HSE06 predicts that a pair made of lanthanum incorporated on the hafnium sublattice and an oxygen vacancy in m-HfO2 (O site with Hf coordination number 3 and average bond distance 2.08 Å, supercell moment 1 μB for charge 0, 0 μB for charge -1) has a (0/-) level relative to the valence band maximum of 4.60 eV and a (0/-) level's depth below the conduction band minimum of 1.12 eV.